* Mo substituting for Si at the (113) twin boundary in C54 TiSi2, 2.79 solute atoms per nm², with a the shortest axis and c the longest: r²SCAN nearest-neighbour Mo–Si spacing (minimum) 2.67 Å, nearest-neighbour Mo–Ti spacing (minimum) 2.68 Å, Bader charge qB of the Mo impurity 0.06 e, expansion normal to the boundary relative to the clean boundary 0.11 Å